formula & case & method & mean Bader charge on Ta atoms [e] & mean Bader charge on Hf atoms [e] & mean Bader charge on Mg atoms [e] & mean Bader charge on O atoms [e] \\
\hline
magnesium and tantalum co-doped o-HfO$_{2}$ (Pbcn), dopant contents 3.12% Mg and 6.25% Ta of cation sites & stress-free, one quasi-random Hf29Ta2MgO64 cell & r2SCAN+rVV10 & 3.06 & 2.74 & 1.77 & -1.36 \\